| formula | space group | method | mean atomic volume [Å^3/atom] |
|---|---|---|---|
| SnGeS4 | I-4 | GGA-PBEsol | 25.6 |
| Al₂As₃B | Imm2 | GGA-PBEsol | 19.5 |
| CaF₆He₂Ti | Fm-3m | GGA-PBEsol | 14.0 |
| CsRb2As | Fm-3m | MS2 | 39.4 |